Crystal & Symmetry & Case & Functional & Remark & Isotropic component of the aluminum-27 hyperfine interaction [MHz] & Axial part b of the aluminum-27 hyperfine interaction (A∥ = A$_{iso}$ + 2b) [MHz] \\
\hline
wurtzite AlN & P63mc & Be on Al's site next to Mg on Al's site, charge 0, spin 1, about C1 symmetry, nucleus: Al with 4 N at 1.87 to 1.92 Å, 3.79 Å from the atom with the most spin & DD-PBE0 on HSE06 geometries & the isotropic part lacks core polarization & -13.3 & 1.10 \\
α-Al$_{2}$O$_{3}$ & R$\bar{3}$c, No. 167 & pair made of yttrium incorporated on the aluminum sublattice and zinc incorporated on the aluminum sublattice (Y$_{Al}$–Zn$_{Al}$), charge 0, spin 1/2, about C1 symmetry, nucleus: Al with 6 O at 1.85 to 1.96 Å, 1.92 Å from the atom with the most spin & PBEsol on HSE06 geometries & the isotropic part lacks core polarization & -13.1 & 0.97 \\